phonons alone in PBEsol, with the spins held in order, at 300 K gives Co3 Ni1 (Pm-3m, #221) a phonon-limited mean free path of electrons at 300 K of 67.3 nm and a phonon-limited resistivity at 300 K of 2.03 μΩ cm.
phonons alone in PBEsol, with the spins held in order, at 300 K predicts that cubic Sc3In has a phonon-limited mean free path of electrons at 300 K of 6.4 nm and a phonon-limited resistivity at 300 K of 41.36 μΩ cm.
phonons alone in PBEsol, with the spins held in order, at 300 K gives Fe3Co (P4/mmm) a phonon-limited mean free path of electrons at 300 K of 24.2 nm and a phonon-limited resistivity at 300 K of 5.39 μΩ cm.
phonons alone in PBEsol, with the spins held in order, at 300 K predicts that Co2Al (P-3m1) has a phonon-limited mean free path of electrons at 300 K of 11.5 nm and a phonon-limited resistivity at 300 K of 15.75 μΩ cm.
phonons alone in PBEsol, with the spins held in order, at 300 K predicts that Mn3 Pd5 (P4/mmm, #123) has a phonon-limited mean free path of electrons at 300 K of 19.5 nm and a phonon-limited resistivity at 300 K of 10.99 μΩ cm.
phonons alone in PBEsol, with the spins held in order, at 300 K gives Fe1 Ir5 (Cmmm, #65) a phonon-limited mean free path of electrons at 300 K of 5.2 nm and a phonon-limited resistivity at 300 K of 18.10 μΩ cm.
phonons alone in PBEsol, with the spins held in order, at 300 K gives Co4 Fe3 Ga1 (P4/mmm, #123) a phonon-limited mean free path of electrons at 300 K of 32.7 nm and a phonon-limited resistivity at 300 K of 4.28 μΩ cm.
phonons alone in PBEsol, with the spins held in order, at 300 K gives Fe14 Si1 Ti1 (Cmmm, #65) a phonon-limited mean free path of electrons at 300 K of 5.8 nm and a phonon-limited resistivity at 300 K of 24.74 μΩ cm.